First-principles data

HISS gives a Si vacancy near the interface of HfO2/SiO2 on Si(110) (0.6 Å into the Si from interface 4, the lower (110) face of Si against SiO2, at a site bonded to 1 O + 3 Si) (remark: one site in one model; the defect moves or rebonds away from this site; includes a wider rearrangement of the stack; not converged with the cell's size; the same calculation in HSE06 missed its lab check) an effective correlation energy U (negative for negative-U behavior), charge state +1 of -0.57 eV, an effective correlation energy U (negative for negative-U behavior), charge state 0 of 2.32 eV and an effective correlation energy U (negative for negative-U behavior), charge state -1 of -0.61 eV.